Computed values

compound, space group, case, method, remark, result, expt.
Cd5Zn3Rb2P2As4, "Fmm2, No. 42", -, WC, -, calculated direct band gap 0.312 eV, -
Nb-Co-Ni-Ti compound Nb2Co8NiTi, "P3m1, No. 156", -, DFT (r2SCAN), doubtful: it includes the strain energy of another functional's geometry, formation energy from the elements -0.1 eV/atom, -
SnZrGe2O8, P-42m, -, DFT (r2SCAN), -, crystallographic density D_x 6.257 g/cm^3; mean nearest-neighbour (NN) spacing 1.922 angstrom; a-axis lattice constant 4.820 angstrom; lattice parameter c 5.520 angstrom; average distance from the Sn site to its 4 nearest neighbors 1.944 angstrom, -
Bi4Sb2Se9, "Cm, No. 8", -, PET-OMAD-S+D3(BJ) (machine-learned potential), -, volume per atom 26 Å³/atom, -
orthorhombic SiS2, Ibam, "-4.5% biaxial strain in the (010) plane, other dimensions held", rev-vdW-DF2, doubtful: it relaxed to a cell whose proportions differ from the given one's by over 8%, median optical transition energy E_med 6.938 eV; strain energy E_s 24.10 meV atom⁻¹; average in-plane stress (tensile positive) -3.686 GPa, -
molybdenum iridium silicide MoIr5Si4, "P4/mmm, No. 123", -, DFT (r2SCAN), -, formation energy from the elements -0.4 eV/atom, -
potassium neptunium selenide KNp2Se6, "Immm, No. 71", -, DFT (r2SCAN), -, net magnetic moment μ 0.8 Bohr magnetons per atom, -
Al3Au2PtZr2Hf, "Amm2, No. 38", -4.5% biaxial strain in the (001) plane, optB88-vdW, -, volume per atom 18 Å³/atom, -
manganese chromium fluoride MnCrF5, "C2/c, No. 15", -, DFT (PBEsol), -, highest spin moment of any atom 4.504 Bohr magnetons, -
rutile-type PdF2, -, started as rutile, LDA (VWN), -, density of states within about 0.2 eV of the Fermi energy 0.846 states/eV per atom, -
MoZrSe2Te2, "P-3m1, No. 164", on the lattice of HfZrSe2Te2, OFR2, -, density of states within about 0.4 eV of the Fermi energy 0.700 states/eV per atom, -
K2RuI6, Fm-3m, -, SCAN+rVV10, -, net magnetic moment μ 0.2 Bohr magnetons per atom, -
indium chromium oxide InCrO2, "C2/m, No. 12", -1.5% biaxial strain in the (010) plane, DFT (r2SCAN), -, calculated band gap E_g 0.0 eV, -
Cu2InGaS4, I-42m, at 1.5 GPa, hybrid DFT (HSE06), -, volume per atom 20 Å³/atom, -
HgCdSSe, "P3m1, No. 156", -, HSEsol, -, calculated direct band gap 0.715 eV; directional harmonic mean hole mass ⟨1/m_h*⟩⁻¹ 0.191 m_0, -
C5FeO5, "C2/c, No. 15", +2.4% biaxial strain in the (100) plane, r2SCAN+rVV10, -, calculated band gap E_g 3.9 eV, -
Ir-Co-Cu-Al compound IrCo2Cu2Al, "Imm2, No. 44", -, hybrid DFT (HSE06), -, density of states within about 0.2 eV of the Fermi energy 0.286 states/eV per atom; near-E_F spin polarization -9.89 %; highest spin moment of any atom 2.182 Bohr magnetons, -
tantalum tungsten nitride TaWN, "P4/nmm, No. 129", -, r2SCAN+rVV10, -, density of states within about 0.2 eV of the Fermi energy 0.251 states/eV per atom, -
W-Ta-Ti-Al compound W3Ta2TiAl2, "Pm, No. 6", -, HSE12s, -, density of states within about 0.2 eV of the Fermi energy 0.682 states/eV per atom, -
barium aluminum zirconium oxide BaAl2ZrO6, "I-42m, No. 121", -, LAK, doubtful: it includes the strain energy of another functional's geometry, formation energy from the elements -3.2 eV/atom, -
Mn-Fe-Al compound MnFe2Al, "P4/mmm, No. 123", on the lattice of MnFe2Ga, HISS, -, net magnetic moment μ 2.4 Bohr magnetons per atom, "unstrained MnFe2Al (L2_1, Fm-3m): saturation moment per atom 0.395 μB"
barium manganese arsenide BaMnAs2, "I4/mmm, No. 139", at 1.5 GPa, GAM, -, highest spin moment of any atom 3.638 Bohr magnetons, -
B3 HfN, -, -, DFT (r2SCAN), -, transverse acoustic velocity v_T in polycrystalline form 2.914 km s⁻¹; Debye temperature Θ_D from the average sound velocity 396.2 K, "HfN (NaCl type, Fm-3m): Debye temperature 291 K (298 K, diffraction, X-ray Debye-Waller factors)"
RuIrNi4Si6, Pmm2, -, SevenNet-l3i5 (machine-learned potential), -, formation energy from the elements -0.5 eV/atom, -